We ran PBEsol on Ti3Mn3IrRh2Sn3 (Imm2) and found that its mean atomic volume is 15 Å³/atom.

When CsScS2 (R-3m) is calculated with DD-RSH-CAM, the calculated direct gap Eg,dir is 3.961 eV.

When In4PAs2Sb (P-4m2) is calculated with PBEsol, the mean atomic volume is 29 Å³/atom.

We ran r2SCAN+rVV10 on Hf2Pt2Se7Te (P3m1) (at 8 GPa) and found that its min. optical phonon freq. at Γ (imag. as negative) is 32.02 cm-1.

When TiTaSe (P4/nmm) is calculated with rVV10, the near-Fermi-level density of states (DOS, window half-width ≈ 0.4 eV) is 0.642 states/eV per atom.

We ran rigid-ion Morse (force field) on Ba3GeO5 (P-43m) and found that its polycrystalline P-wave velocity is 4.167 km s⁻¹, its transverse elastic wave velocity in the polycrystal is 2.202 km s⁻¹ and its θD from the mean sound velocity is 270.4 K.

We ran PBEsol on Cd5SSe4 (I-4m2) and found that its CBM effective mass is 0.06 mₑ.

When ZnCd2C3N6 (C2/m) is calculated with r2SCAN, the orientationally averaged electronic relative permittivity εr,∞ is 4.267 and the zero-frequency electronic refractive index (directional average) is 2.066.